gaseous CF2ClCF2Cl, name: 1,2-dichlorotetrafluoroethane; B2GP-PLYP-D3(BJ)//ωB97X-D3(BJ); vertical IP 12.26 eV